Simulation summary

Calculations on the gas-phase reaction SeMe(OEt) → SeMe + OEt with a collision-limit estimate on r2SCAN-D4//PBE0-D3(BJ) (remark: not checked against measurements) yield an upper bound on log10(k∞/s⁻¹) at 200 °C of -3.6, an upper bound on log10(k∞/s⁻¹) at 300 °C of 0.3 and an upper bound on log10(k∞/s⁻¹) at 400 °C of 3.1.

Calculations on the gas-phase reaction Ir(acnac)3 → Ir(acnac)2 + acnac (acnac: 4-methylamino-3-penten-2-onato) with a collision-limit estimate on PBE0-D3(BJ) (remark: not checked against measurements) yield an upper bound on log10(k∞/s⁻¹) at 200 °C of -11.6, an upper bound on log10(k∞/s⁻¹) at 300 °C of -5.8 and an upper bound on log10(k∞/s⁻¹) at 400 °C of -1.7.

Calculations on the gas-phase reaction AgCl(OH2) → AgCl + H2O with a collision-limit estimate on CCSD(T)//PBE0-D3(BJ) (remark: not checked against measurements) yield an upper bound on log10(k∞/s⁻¹) at 200 °C of 8.0, an upper bound on log10(k∞/s⁻¹) at 300 °C of 9.5 and an upper bound on log10(k∞/s⁻¹) at 400 °C of 10.5.

With a collision-limit estimate on PBE0-D3(BJ), we obtain for the gas-phase reaction InCl2(OAc) → InCl2 + OAc (remark: not checked against measurements) an upper bound on log10(k∞/s⁻¹) at 200 °C of -21.1, an upper bound on log10(k∞/s⁻¹) at 300 °C of -14.0 and an upper bound on log10(k∞/s⁻¹) at 400 °C of -9.0.